We ran DFT (PBE) on monoclinic Li₂PbO₂ in C2/c and found that its avg. NN distance at the Li site (2 neighbors) is 1.854 Å.